| Crystal | Symmetry | System | Theory | Remark | Result |
|---|---|---|---|---|---|
| WMoSe3Te | - | sheet | PBEsol | doubtful | E_vac − E_VBM 5.33 eV |
| VWSe4 | P-6m2 | - | PBE+D3(BJ) | - | average DOS within approximately ±0.2 eV of the Fermi level 0.247 states/eV per atom; spin polarization near the Fermi level -30.29 %; maximum atom-resolved spin moment 0.812 μB |